Relaxed structures from a DFT study of interstitial O near the interface of Al2O3 on Si(001)

They can include metastable forms and reference structures, such as a clean host or a free molecule. Learned potentials proposed many of the starting structures, and made any amorphous part.

A periodic cell (Al108H8O187Si208, charge -1, net moment 1 μB), relaxed in HSE06:
511
Lattice="10.8885 10.8885 0 -10.8885 10.8885 0 0.0498 0.3116 31.9149" pbc="T T T"
O 1.433 4.242 0.087
O 4.008 7.119 0.134
O -6.822 7.11 0.154
O -1.441 17.908 0.214
Si -2.504 2.584 0.542
Si 0.224 5.298 0.543
Si -5.748 5.932 0.545
Si 5.077 5.944 0.542
Si -4.879 10.435 0.498
Si -2.54 13.487 0.528
Si 2.903 13.999 0.513
Si -0.319 16.763 0.538
Si 5.887 10.532 0.573
Si -2.546 19.062 0.606
Si -0.175 0.455 0.685
Si 2.551 3.196 0.727
Si -7.839 8.258 0.721
Si 3.001 8.27 0.723
Si -3.13 8.802 0.667
Si -0.186 11.392 0.662
Si -4.065 7.006 1.847
Si 1.359 6.974 1.819
Si -4.024 12.246 1.838
Si 1.459 12.585 1.836
Si -1.424 15.149 1.847
Si 1.386 17.858 1.802
Si -1.332 4.174 1.888
Si 6.752 7.009 1.866
Si 9.528 9.716 1.912
Si -1.378 9.759 1.894
Si 6.885 12.261 1.858
Si 1.428 1.561 1.985
Si 4.092 4.363 1.995
Si -6.577 9.688 2.005
Si 4.227 9.718 2.022
Si 4.193 15.206 1.993
Si -2.676 5.618 3.178
Si 0.033 8.356 3.182
Si 2.784 11.147 3.203
Si -5.378 13.746 3.16
Si 0.011 13.842 3.225
Si 5.575 13.76 3.21
Si -2.772 16.498 3.217
Si 0.079 19.234 3.211
Si 0.002 2.87 3.336
Si 2.697 5.684 3.321
Si 8.2 11.025 3.342
Si -8.041 11.054 3.25
Si 2.717 16.517 3.26
Si -5.338 8.286 3.376
Si 5.517 8.338 3.366
Si -2.683 11.062 3.352
Si 1.41 9.738 4.539
Si -3.996 4.25 4.586
Si -6.788 6.957 4.641
Si -1.323 6.989 4.566
Si -9.446 9.692 4.588
Si -6.733 12.446 4.605
Si -1.306 12.464 4.624
Si 4.157 12.456 4.591
Si -4.069 15.114 4.589
Si 1.375 15.164 4.621
Si -1.34 17.868 4.553
Si -1.324 1.504 4.684
Si 1.377 4.267 4.651
Si 4.102 6.995 4.667
Si -4.004 9.67 4.706
Si 6.874 9.668 4.713
Si 0.059 11.07 5.942
Si 0.077 0.144 5.976
Si -2.672 2.906 6
Si 2.769 2.895 5.972
Si -5.395 5.587 5.952
Si 0.024 5.642 5.979
Si 5.468 5.591 5.967
Si -8.118 8.338 5.987
Si -2.641 8.31 6.015
Si 8.245 8.303 6.012
Si 2.745 8.386 5.967
Si -5.395 11.069 5.993
Si 5.482 11.076 5.99
Si -2.686 13.802 5.979
Si 2.767 13.791 5.953
Si 0.019 16.527 5.962
Si 1.417 1.519 7.337
Si 4.121 4.25 7.334
Si -4.04 6.949 7.334
Si 6.847 6.943 7.334
Si 1.404 7.003 7.329
Si -6.762 9.697 7.345
Si -1.28 9.708 7.326
Si 4.116 9.71 7.343
Si 9.607 9.685 7.341
Si -4.028 12.427 7.35
Si 1.415 12.415 7.32
Si 4.13 15.138 7.317
Si -1.323 15.159 7.336
Si 1.4 17.87 7.335
Si -1.312 4.267 7.351
Si 6.85 12.431 7.353
Si 0.046 2.883 8.696
Si -2.677 5.611 8.711
Si 2.773 5.622 8.682
Si -5.393 8.327 8.694
Si 5.487 8.328 8.685
Si 0.058 8.359 8.699
Si -8.126 11.043 8.707
Si -2.649 11.054 8.692
Si 2.755 11.055 8.704
Si 8.237 11.053 8.688
Si -5.405 13.793 8.692
Si 0.039 13.773 8.682
Si 5.476 13.794 8.694
Si -2.676 16.499 8.711
Si 2.78 16.498 8.68
Si 0.06 19.23 8.709
Si 1.412 4.253 10.033
Si -1.315 7.006 10.04
Si -4.009 9.684 10.041
Si 6.874 9.683 10.035
Si -6.758 12.414 10.029
Si 4.124 12.418 10.032
Si 1.411 15.135 10.027
Si -1.316 17.886 10.048
Si -1.312 1.523 10.083
Si -4.038 4.247 10.06
Si -6.747 6.957 10.062
Si 4.142 6.96 10.063
Si -9.487 9.691 10.088
Si 1.401 9.697 10.087
Si -1.308 12.413 10.081
Si -4.035 15.135 10.061
Si -2.708 2.875 11.433
Si 2.756 2.865 11.383
Si -5.349 5.626 11.438
Si 0.049 5.634 11.363
Si -8.12 8.308 11.417
Si -2.666 8.335 11.44
Si 2.768 8.313 11.416
Si 8.219 8.335 11.438
Si -5.359 11.081 11.362
Si 5.526 11.081 11.358
Si -2.706 13.762 11.434
Si 2.75 13.752 11.388
Si -5.348 16.515 11.437
Si 0.051 16.516 11.365
Si 0.035 0.154 11.47
Si 0.037 11.045 11.472
Si -1.342 4.307 12.696
Si -6.696 9.698 12.667
Si 4.191 9.701 12.667
Si -6.716 15.079 12.691
Si 4.169 15.08 12.691
Si -1.342 15.192 12.698
Si 1.412 1.533 12.803
Si 1.389 6.948 12.775
Si -3.978 6.975 12.848
Si -1.356 9.696 12.848
Si 9.529 9.696 12.846
Si -4.052 12.388 12.829
Si 1.41 12.42 12.811
Si 6.834 12.388 12.828
Si 1.388 17.834 12.776
Si -3.979 17.864 12.849
Si -0.044 2.954 14.049
Si 2.829 5.529 14.003
Si 2.827 16.417 14.005
Si -5.355 8.429 14.099
Si 5.532 8.432 14.099
Si -8.022 11.004 14.053
Si 2.868 11.003 14.06
Si -0.047 13.84 14.054
Si -2.603 5.579 14.222
Si -0.001 8.287 14.161
Si -5.43 13.766 14.169
Si 5.456 13.765 14.167
Si -2.604 16.467 14.221
Si -0.003 19.175 14.159
Si -2.734 11.048 14.267
Si 8.153 11.05 14.267
Si -6.727 6.973 15.257
Si 4.163 6.973 15.255
Si 1.449 4.194 15.354
Si -9.434 9.676 15.352
Si 1.456 9.674 15.357
Si 1.445 15.084 15.355
Si -1.387 1.665 15.51
Si -1.389 12.55 15.514
Si -4.04 15.091 15.531
Si 6.848 15.089 15.528
Si -6.782 12.373 15.552
Si 4.105 12.377 15.558
Si -1.279 6.948 15.674
Si -4.113 9.694 15.705
Si 6.774 9.697 15.706
Si -1.282 17.837 15.673
Si 0.469 0.606 16.388
Si 0.469 11.493 16.39
Si -5.183 5.906 16.639
Si 5.707 5.91 16.641
Si 2.684 8.133 16.614
Si -8.731 13.175 16.56
Si 2.153 13.179 16.562
Si 2.683 19.028 16.612
Si 0.526 5.804 16.753
Si 0.526 16.698 16.753
Si -2.906 8.109 17.016
Si -2.929 13.612 17.048
Si 7.964 13.617 17.047
Si -2.905 19.001 17.015
O 1.575 7.018 17.135
Si -5.289 11.324 17.087
Si 5.603 11.332 17.092
O 1.573 17.914 17.126
O -4.028 6.92 17.259
O -4.032 17.815 17.271
O -3.922 12.272 17.503
O 6.976 12.276 17.504
H 0.153 0.309 17.814
H 4.931 5.355 17.766
O -7.298 8.708 17.804
O 3.596 8.701 17.803
H 0.153 11.196 17.816
H 4.938 16.236 17.769
O 2.174 2.35 18.221
O 0.445 5.039 18.198
O 2.16 13.247 18.221
O 0.449 15.938 18.199
O -2.369 8.752 18.386
O 8.531 8.76 18.379
O -2.59 3.342 18.474
O -2.595 14.223 18.477
O -5.689 11.255 18.72
O 5.203 11.271 18.724
Al 1.055 3.616 19.252
O -9.416 10.023 19.284
O 1.48 10.027 19.286
Al -9.28 11.73 19.285
Al 1.604 11.736 19.284
Al 1.031 14.509 19.258
Al -3.869 11.757 19.412
Al 7.03 11.769 19.415
Al -7.157 8.24 19.458
Al 3.729 8.253 19.462
O 2.491 4.654 19.613
O -5.46 7.585 19.616
O 5.423 7.586 19.639
O -2.115 11.473 19.602
O 8.786 11.484 19.607
O 2.466 15.533 19.646
O 0.345 2.037 19.688
O 0.331 12.923 19.687
Al 1.153 6.033 19.758
O -5.491 15.581 19.828
O 5.369 15.58 19.837
Al 1.146 16.922 19.774
O -2.985 5.591 19.871
Al -2.253 9.611 19.937
Al 8.649 9.614 19.932
O -2.97 16.474 19.875
O 2.239 7.463 19.992
O 2.239 18.349 19.994
Al -4.649 6.122 20.072
O -0.207 7.186 20.092
Al -4.628 17.017 20.075
O -0.202 18.086 20.11
Al -3.234 3.755 20.16
Al -3.243 14.639 20.158
O -3.99 10.141 20.31
O 6.915 10.146 20.295
O -4.31 13.169 20.311
O 6.585 13.181 20.313
Al 0.847 8.766 20.351
Al -6.445 11.079 20.411
Al 4.442 11.108 20.414
Al 0.851 19.66 20.365
O -7.989 11.924 20.496
O 2.896 11.948 20.491
Al -1.052 1.576 20.638
Al 3.898 4.407 20.59
O 0.26 4.664 20.564
Al -1.068 12.459 20.633
Al 3.88 15.294 20.616
O 0.209 15.562 20.553
Al -1.774 6.608 20.713
O -6.605 9.385 20.688
O 4.287 9.41 20.677
Al -1.758 17.48 20.726
O -0.729 9.599 20.804
O -0.726 20.5 20.816
Al -4.868 8.69 20.977
Al 6.022 8.718 20.963
O -2.819 8.084 21.09
O -2.808 18.967 21.084
O -1.806 3.112 21.164
O -1.826 13.982 21.168
O -6.755 13.896 21.632
O 4.129 13.896 21.662
O -4.783 6.594 21.808
O 6.13 6.569 21.817
O -5.656 11.597 21.917
O 5.253 11.604 21.915
O -0.275 0.903 22.049
O 3.416 5.47 22.021
O -0.301 11.782 22.044
O 3.405 16.367 22.032
Al -0.442 4.412 22.146
O 1.366 9.165 22.108
Al -8.086 12.776 22.053
Al 2.772 12.794 22.053
Al -5.036 13.363 22.068
Al 5.859 13.376 22.089
O -3.957 14.917 22.061
O 6.944 14.927 22.055
O 1.37 20.074 22.122
O -1.796 5.668 22.237
Al -0.42 15.282 22.163
O 1.495 14.016 22.345
O -1.795 16.541 22.253
O 1.529 3.107 22.366
Al -0.256 9.998 22.517
Al -0.26 20.895 22.532
O -4.681 9.114 22.74
O 6.223 9.119 22.724
Al 4.67 6.433 22.767
Al 4.656 17.325 22.781
Al -2.692 8.41 22.902
Al 8.204 8.413 22.892
Al -4.224 10.905 22.91
Al 6.682 10.912 22.907
O -3.528 12.535 22.913
O 7.396 12.531 22.888
Al -2.553 3.103 22.976
Al 2.179 4.621 22.987
Al -2.563 13.985 22.976
Al 2.189 15.499 23.015
Al -3.671 5.549 23.123
O 0.726 5.581 23.051
Al -3.658 16.438 23.112
O 0.737 16.469 23.056
O 3.998 7.935 23.243
O -0.9 8.269 23.183
O -2.543 10.186 23.234
O -0.894 19.161 23.179
O -6.91 7.936 23.268
O 8.357 10.185 23.259
O 2.116 11.747 23.281
O -8.734 11.769 23.325
O -0.808 3.143 23.441
Al -8.463 8.742 23.417
Al 2.434 8.723 23.392
Al 0.423 1.773 23.519
Al 0.402 12.636 23.527
O -0.823 14.017 23.451
Al 0.015 6.96 23.949
Al 0.018 17.85 23.948
O -3.246 7.124 23.98
O -5.605 13.59 23.968
O 5.382 13.62 23.998
O -5.399 16.425 24.005
O 5.496 16.422 23.997
O -3.236 18.018 23.979
O -0.157 10.779 24.237
O -2.914 4.329 24.313
Al -5.916 9.152 24.284
Al 4.985 9.163 24.27
O -2.937 15.216 24.321
O -0.158 21.696 24.256
O 2.986 4.112 24.449
O 3.038 14.902 24.402
O -5.149 10.798 24.5
O 5.764 10.803 24.492
O 1.478 7.8 24.565
O 1.462 18.711 24.581
O 3.212 9.732 24.665
O -7.678 9.759 24.684
Al -6.135 15.06 24.716
Al -1.77 10.45 24.824
Al 4.769 15.069 24.759
Al 9.116 10.471 24.855
Al 2.163 11.291 25.046
Al -8.743 11.291 25.078
Al -5.817 12.278 25.084
Al 5.11 12.292 25.085
O 1.042 2.021 25.303
O 1.04 12.88 25.288
O -0.637 17.018 25.343
O -0.62 6.115 25.358
Al -2.019 5.047 25.609
O 3.464 12.387 25.557
Al -2.023 15.955 25.594
Al -3.516 7.659 25.681
Al 7.4 7.676 25.67
O -5.218 8.251 25.663
O 5.706 8.281 25.653
O -2.353 9.021 25.676
O 8.557 9.036 25.718
O -7.447 12.425 25.676
Al 2.331 3.107 25.853
Al 2.328 13.981 25.867
Al 2.003 8.398 26.194
O -2.354 11.464 26.16
O 8.518 11.47 26.215
Al 1.963 19.252 26.231
O -9.445 10.175 26.44
O 1.474 10.171 26.424
O 1.833 15.77 26.384
O -3.167 6.073 26.462
O -6.374 15.212 26.489
O 4.509 15.267 26.521
O -3.139 16.995 26.481
O 1.861 4.855 26.613
O -5.028 12.867 26.561
O 5.84 12.873 26.604
O -1.019 4.203 26.827
O 3.478 7.411 26.764
O -1.019 15.103 26.794
O 3.415 18.253 26.82
Al 0.28 5.714 26.924
Al 0.327 16.531 26.875
Al 3.417 5.679 27.068
Al 3.264 16.479 27.148
O 0.801 7.481 27.166
Al -3.542 12.223 27.159
Al 7.325 12.247 27.223
O 0.736 18.359 27.176
Al -2.649 9.732 27.343
Al -5.775 8.048 27.428
Al 5.2 8.113 27.439
Al 8.223 9.76 27.379
O 2.857 13.661 27.599
O -3.614 8.266 27.653
O 7.242 8.289 27.675
Al -10.473 10.843 27.742
Al 0.459 10.84 27.726
O -8.113 13.736 27.716
Al -6.139 13.735 27.691
Al 4.696 13.755 27.714
O -0.93 9.71 27.905
Al -1.195 13.822 27.929
Al -1.232 2.968 28.019
O -0.948 20.601 27.97
O -2.92 13.52 28.109
Al -3.281 6.579 28.191
O -3.823 10.863 28.215
O 7.947 13.533 28.203
Al -3.272 17.488 28.21
O -0.271 1.507 28.333
O 5.672 6.539 28.289
O -5.22 6.552 28.329
O 7.046 10.877 28.264
O -0.28 12.367 28.293
O -6.199 9.402 28.377
O 4.697 9.415 28.415
Al -0.237 8.128 28.456
Al -0.253 19.001 28.495
O -1.445 6.889 28.552
O 0.53 16.124 28.64
O 0.521 5.221 28.689
O -1.506 17.831 28.706
Al 1.917 4.18 28.793
O 3.345 5.243 28.839
O -6.436 12.222 28.794
O -9.085 10.939 28.932
O 1.814 11.02 28.936
O 4.436 12.258 28.904
Al -8.163 12.416 28.949
Al 2.684 12.562 28.946
O 3.235 16.193 28.941
O -5.252 14.648 28.956
O 5.58 14.69 28.984
Al -5.418 10.719 29.12
Al 5.429 10.761 29.168
O -2.899 5.21 29.296
O -2.913 16.089 29.301
Al 5.025 5.374 29.426
Al -3.552 14.484 29.495
Al 7.254 14.543 29.545
Al 4.943 16.301 29.456
Al -1.063 5.405 29.624
O -1.036 14.352 29.616
Al -1.053 16.243 29.551
O -0.958 3.501 29.693
O 0.618 8.632 29.81
O 1.67 2.697 29.863
O 1.593 13.64 29.916
Al 1.731 15.551 29.86
O 0.609 19.46 29.869
Al -0.041 12.941 30.107
Al -0.005 2.071 30.164
Al 1.418 9.994 30.348
Al -9.466 9.939 30.373
O -5.168 10.887 30.842
O 5.756 10.847 30.899
O -10.468 11.324 31.042
O 0.349 11.325 31.013
O -0.003 16.406 30.994
O 5.567 16.475 31.047
O -3.377 14.026 31.134
O -5.389 16.464 31.052
O -0.589 6.012 31.177
H -2.657 8.733 31.203
H 7.908 9.028 31.225
O 7.549 14.05 31.159
O -8.255 9.613 31.504
O 2.58 9.639 31.524
O 2.438 15.511 31.474
H -7.489 13.765 31.558
H 3.787 13.301 31.698
O -1.086 1.989 31.895
O -1.117 12.916 31.888
